DFT (r2SCAN) gives a (0001)-oriented Sm-type metallic lithium surface (7.4 Å thin film) a surface energy of 0.5 J/m². hybrid DFT (HSE06) predicts that a (110)-oriented Ba2PN3 surface in Cmcm (5.5 Å thin film) has an ionization potential of 2.9 eV.